We ran optB88-vdW on orthorhombic NbTa₂VO₈ [Imm2] and found that its theoretical band gap is 0.00 eV.